According to r2SCAN, BaPt2Sn2 intermetallic (C2/m) has a reflectivity at 450 nm of 38 %, a reflectivity at 550 nm of 48 %, a reflectivity at 633 nm of 56 % and a reflectivity at 650 nm of 56 %.
According to r2SCAN, VRh4Pt (Cmmm) has a C11 of 420 GPa, a C12 of 215 GPa, a C13 of 203 GPa, a C22 of 421 GPa, a C23 of 191 GPa and a C33 of 425 GPa.
At the r2SCAN+U level, Fe3NbV2(PO4)6 (R3) shows a P 3p orbital occupancy per atom of 1.0, a centre of gravity of the occupied P 3p states with respect to the top of the valence band of -7.29 eV, an O 2p orbital occupancy per atom of 5.1 and a centre of gravity of the occupied O 2p states with respect to the top of the valence band of -5.09 eV.
According to r2SCAN, the lead palladium neptunium oxide PbPdNpO6 (P-31c) has an effective mass of conduction electrons within the a–b plane of 2.8 m_0 and a conduction-band effective mass along c of 9.6 m_0.